Calculated properties

| compound | symmetry | system | functional | maximum atomic displacement in the host lattice [angstrom] |
|---|---|---|---|---|
| Pb2SeTe | Pmmn | neutral Pb interstitial, 32-atom cell | r2SCAN | 0.493 |